Calculated properties

* ordered Sn₀.₂₅Si₀.₇₅ [R3m]: PET-OMAD-S (machine-learned potential) lowest Γ-point phonon frequency excluding acoustic modes (imaginary reported as negative) 40.34 cm-1
* RbScO2 [P63/mmc], at 4.5 GPa: BEEF-vdW lowest Γ-point phonon frequency excluding acoustic modes (imaginary reported as negative) 72.25 cm-1
* InGaSbAs [P4/nmm]: r²SCAN lowest Γ-point phonon frequency excluding acoustic modes (imaginary reported as negative) 37.28 cm-1
* GaAl₃As₂Sb₂ [P3m1], +2.25% shear, axes [0001] and [112̄0]: GGA-PBEsol lowest Γ-point phonon frequency excluding acoustic modes (imaginary reported as negative) 40.38 cm-1